First-principles data

Within LAK, hexagonal Ir$_{6}$WTa in P$\bar{6}$m2 is found to have a N(E) within ~0.2 eV of E$_{F}$ of 0.427 states/eV per atom.
tetragonal Al$_{2}$NiPt$_{2}$Ru$_{3}$ in P4/mmm (+5.4% shear, axes [001] and [110]) was studied in PET-MAD-S 1.6 (machine-learned potential), where its strain-induced change in total energy equals 20.31 meV atom⁻¹ and its shear stress τ equals 9.001 GPa.
tetragonal HfAg$_{3}$NaS$_{4}$ in P$\bar{4}$2m was studied in r2SCAN, where its total energy with respect to the P$\bar{4}$3m-ordered phase equals 139.5 meV atom⁻¹.
MnCoGe in P63/mmc (-2.25% uniaxial strain along [11-20], other dimensions held) was studied in HSE06, where its computed energy band gap equals 0.00 eV.
Within HSE06, orthorhombic Al$_{2}$YN$_{3}$ in Amm2 is found to have an average volume per atom of 12.3 Å³/atom.
AgCu5P in P4/mmm (+2.4% biaxial strain in the (100) plane, other dimensions held) was studied in r2SCAN, where its N(E) within ~0.2 eV of E$_{F}$ equals 0.327 states/eV per atom, its strain-induced change in total energy equals 11.90 meV atom⁻¹ and its average in-plane normal stress (+ tensile, − compressive) equals 6.211 GPa.
Within PBEsol, La3Cr2N6 in I4/mmm (spins alternating (100) planes) is found to have a N(E) within ~0.4 eV of E$_{F}$ of 0.515 states/eV per atom.
Within r2SCAN, tetragonal Cs$_{3}$O$_{4}$F in I4/mmm is found to have a cell parameter a of 4.328 Å, a cell parameter along the c axis of 20.71 Å, a density of 4.122 g/cm^3, an average nearest-neighbor distance ⟨d$_{NN}$⟩ of 2.131 Å, a minimum distance from O to its nearest neighbors of 1.340 Å and a longest O bond length in the first coordination shell of 1.340 Å.